Compound, Space group, expt., Method, Remark, Formation energy [eV/atom]
FeTiAs, P-62m, -, SevenNet-0 (machine-learned potential), doubtful: it relaxed to a cell whose proportions differ from the given one's by over 8%, -0.43
rock-salt germanium selenide, -, GeSe (Pnma): formation enthalpy -50.3 kJ/mol (298.15 K), TM, doubtful: it includes the strain energy of another functional's geometry, -0.19